Simulation summary

| Compound | Space group | System | Method | Remark | Result |
|---|---|---|---|---|---|
| ordered GaTe0.375Se0.625 | Cm | atomically thin sheet, 2 layers | PBEsol+D3 | doubtful | valence band maximum below the vacuum level 5.47 eV |
| Nb2Rh9Zn | P4/mmm | neutral rhodium vacancy defect (Vac(Rh)) (site 1 of 4), 48-atom cell | r²SCAN | - | DOS within ~0.4 eV of EF 0.823 states/eV per atom |